| compound | symmetry | case | method | remark | result |
|---|---|---|---|---|---|
| triclinic LaCoN3 (100) surface | No. 2 | slab thickness = 4.0 Å | HISS+SOC | - | computed energy gap 2.23 eV |
| tetragonal Y2HfP3 (001) surface | No. 139 | slab thickness = 16.3 Å | r²SCAN+SOC | - | computed energy gap 0.00 eV |
| trigonal LaCu2P2 (11-20) surface | No. 164 | slab thickness = 7.9 Å | HSE06 | - | work function 4.04 eV |
| V2FePt3 | Cmmm | - | r2SCAN | not the ground state | ΔH_f -0.47 eV/atom |
| ScAuAl | P-62c | - | HSE06 | - | D(E) averaged from about 0.4 eV below to about 0.4 eV above E_F 0.338 states/eV per atom |
| rhombohedral Sc2IrNi3 | No. 166 | point defect Mn_Sc, substitution level 1/8 | HISS | - | D(E) averaged from about 0.4 eV below to about 0.4 eV above E_F 0.298 states/eV per atom; spin polarization near the Fermi level 25.51 %; net spin magnetization integrated over the cell 15 μB; largest single-site spin moment (m_max) 4.507 μB |
| monoclinic Ag4SiSe4 (010) surface | No. 8 | slab thickness = 17.6 Å | r²SCAN+D3(BJ) | - | VBM depth below vacuum 5.61 eV |
| cubic ScTaRuIr | No. 216 | point defect V_Ta[0], 32-atom simulation cell | OFR2 | - | D(E) averaged from about 0.4 eV below to about 0.4 eV above E_F 0.657 states/eV per atom |
| monoclinic In2GaAlS6 (010) surface | No. 15 | slab thickness = 7.8 Å | r²SCAN+rVV10 | - | surface energy 0.44 J/m^2 |
| infinite-layer CaCuO2 | - | point defect Ta_Cu, substitution level 1/8 | PBEsol+DMFT | - | largest persistent d-electron local moment in the paramagnet 0.547 μB; largest equal-time local magnetic moment of any d shell 0.904 μB |
| orthorhombic Ta2W6NbMo | No. 38 | - | PET-MAD-S 1.6 (machine-learned potential) | - | ΔH_f -0.05 eV/atom |
| rhombohedral Ti3VTe8 | No. 166 | point defect Te_Ti[0], 24-atom simulation cell | rVV10 | - | D(E) averaged from about 0.4 eV below to about 0.4 eV above E_F 0.599 states/eV per atom; spin polarization near the Fermi level 26.40 %; net spin magnetization integrated over the cell 3.01 μB; largest single-site spin moment (m_max) 1.607 μB |